Computed values

tetragonal lead hafnium oxide PbHfO3 (P4mm, No. 99) / LDA / relative total energy (Pm-3m phase taken as zero) -26.67 meV/atom
orthorhombic PtNi5 intermetallic (Cmmm, No. 65) / BLYP / density of states within about 0.2 eV of the Fermi energy 1.613 states/eV per atom / DOS spin polarization near E_F -76.86 % / largest atomic spin magnetic moment 0.679 μB
tetragonal YScSn intermetallic (I4/mmm, No. 139) / r2SCAN / V/N 26.6 A^3/atom
orthorhombic ordered Sc0.75Al0.25N (Pmmm, No. 47), under biaxial strain of +1.5% in the (100) plane / LDA / wavenumber of the lowest-lying optical phonon at the Brillouin zone centre (negative if imaginary) -46.07 cm^-1